Calculated properties

## α-cristobalite SiO2(101) surface with 4.9 single silanol groups per nm², C atom (in C3H7ClSi; bonded to 2 H and 2 C) of the adsorbed product of the step O-Si(nPr)Cl2* + H → O-Si(nPr)Cl* + HCl (earlier: Si(nPr)Cl3 binds at O-H and loses Cl as HCl), surface coverage 0.61 nm⁻²
r2SCAN+rVV10 results
remark: the product may have lower forms
shortest C–H bond length: 1.09 angstrom
d_max(C–H): 1.10 angstrom
smallest bond length d(C–C): 1.52 angstrom
largest bonded C–C distance: 1.53 angstrom
height along the surface normal, measured from the adsorbate-free slab's topmost heavy atom: 1.3 angstrom

## bare Ru(0001), C atom (bonded to 3 H and Si; one of 3 alike) of intact adsorbed SiMe3(OH), coverage 0.99 per nm²
r2SCAN+rVV10 results
shortest C–H bond length: 1.09 angstrom
d_max(C–H): 1.10 angstrom
length of the C–Si bond: 1.85 angstrom
height along the surface normal, measured from the adsorbate-free slab's topmost heavy atom: 3.5 angstrom